With r²SCAN+D4, we obtain for P2Cl4 (P-1) a crystallographic density Dx of 2.02 g/cm3 and a signed distance to the hull of all other phases (positive above) of 44 meV/atom.
Calculations on Cs2CaF4 (I4/mmm) with DD-r²SCANH with spin-orbit coupling yield a calculated bandgap of 11.26 eV.